Computed values

ZrRhSn in P-62c, Bi substituting for Sn, 1 in 12 | HSE12s | D(E) averaged from about 0.4 eV below to about 0.4 eV above EF 0.280 states/eV per atom
B2 AlRu in Pm3̄m, antimony substitutional on aluminum, 12.5% Sb doping | DFT-LDA (remark: doubtful) | D(E) averaged from about 0.4 eV below to about 0.4 eV above EF 0.611 states/eV per atom
Sc3Zn2Ga in P-3m1, neutral N interstitial, 36-atom cell | GGA-PBEsol | D(E) averaged from about 0.4 eV below to about 0.4 eV above EF 0.683 states/eV per atom
Pt3SSe3Te2 in P1, Sb substituting for Te (site 1 of 2), 1 in 8 | GGA-PBEsol | D(E) averaged from about 0.4 eV below to about 0.4 eV above EF 0.310 states/eV per atom
Cl₄Cs₂I₂Tc in I4/mmm | DFT-LDA | D(E) averaged from about 0.4 eV below to about 0.4 eV above EF 0.874 states/eV per atom
Se₅SnTe₅Zr₄ in P3m1, sulfur substitutional on selenium (site 5 of 5), on 1 of 20 sublattice sites | DFT-LDA | D(E) averaged from about 0.4 eV below to about 0.4 eV above EF 0.287 states/eV per atom
LaSi₄Zr₇ in Immm, two solute atoms near each other | mBEEF | D(E) averaged from about 0.4 eV below to about 0.4 eV above EF 0.729 states/eV per atom
NbS₆Se₂W₃ in Imm2, neutral tungsten vacancy (next to 3 S and 3 Se), 24 atoms/cell | HSE06+D3(BJ) | D(E) averaged from about 0.4 eV below to about 0.4 eV above EF 0.255 states/eV per atom
Ca2RhAl3 in P63/mmc, neutral Al-on-Rh antisite, 36-atom cell | r²SCAN-L | D(E) averaged from about 0.4 eV below to about 0.4 eV above EF 0.458 states/eV per atom
BaOsP₂Rh in I4̄m2 | r²SCAN | D(E) averaged from about 0.4 eV below to about 0.4 eV above EF 0.354 states/eV per atom
Mg3ScPt12 in P4/mmm, neutral Mg-on-Pt antisite (site 5 of 5), 32-atom cell | optB88-vdW | D(E) averaged from about 0.4 eV below to about 0.4 eV above EF 0.688 states/eV per atom
MgPd₄Ti₂Zn in R3̄m, neutral palladium vacancy (8-fold site), 32 atoms/cell | r²SCAN+SOC | D(E) averaged from about 0.4 eV below to about 0.4 eV above EF 0.780 states/eV per atom
AsIrOY in P4/nmm, tin substitutional on iridium, on 1 of 8 sublattice sites | HSE | D(E) averaged from about 0.4 eV below to about 0.4 eV above EF 0.186 states/eV per atom
Au₆Ba₂GeSi in P4mm | SOGGA | D(E) averaged from about 0.4 eV below to about 0.4 eV above EF 0.421 states/eV per atom | formation energy referenced to the P4/nmm phases of BaAu₃Ge and BaAu₃Si -0.744 meV/atom
ZrMn6AlSn5 in P-6m2, Sb substituting for Sn (site 2 of 4), 20% Sb | HSE | D(E) averaged from about 0.4 eV below to about 0.4 eV above EF 0.339 states/eV per atom | spin polarization near EF -13.65 % | total magnetic moment per cell 22.63 μ_B | highest spin moment of any atom 4.114 μ_B
AlCV₂ MAX phase | TPSS | D(E) averaged from about 0.4 eV below to about 0.4 eV above EF 0.551 states/eV per atom
TaNb2WSe8 in Pmm2 | GFN1-xTB (tight binding) (remark: doubtful: it relaxed to a cell whose proportions differ from the given one's by over 8%) | D(E) averaged from about 0.4 eV below to about 0.4 eV above EF 0.704 states/eV per atom
IrInO4 in P2/c | optB86b-vdW | D(E) averaged from about 0.4 eV below to about 0.4 eV above EF 0.720 states/eV per atom
CuMnTi₄ in P4/mmm | r²SCAN (remark: doubtful: a missing or small moment may come from starting with too little spin, or none) | D(E) averaged from about 0.4 eV below to about 0.4 eV above EF 1.260 states/eV per atom
BCu₂Rh₄Sc₂ in I4/mmm, neutral scandium antisite on the copper site, 36 atoms/cell | r²SCAN | D(E) averaged from about 0.4 eV below to about 0.4 eV above EF 0.239 states/eV per atom
CS₃Te₃Y₈ in R3̄m, selenium substitutional on sulfur, on 1 of 6 sublattice sites | HSE12s | D(E) averaged from about 0.4 eV below to about 0.4 eV above EF 0.388 states/eV per atom
L12 FePd₃, rhodium substitutional on palladium, on 1 of 24 sublattice sites | GGA-PBEsol | D(E) averaged from about 0.4 eV below to about 0.4 eV above EF 1.030 states/eV per atom | spin polarization near EF -47.13 % | highest spin moment of any atom 3.296 μ_B
Co₂Mo₃N in P4₁32 | mTASK | D(E) averaged from about 0.4 eV below to about 0.4 eV above EF 0.753 states/eV per atom | spin polarization near EF -49.64 % | highest spin moment of any atom 1.899 μ_B
Mg₂Si in P4/nmm | rSCAN (remark: doubtful) | D(E) averaged from about 0.4 eV below to about 0.4 eV above EF 0.227 states/eV per atom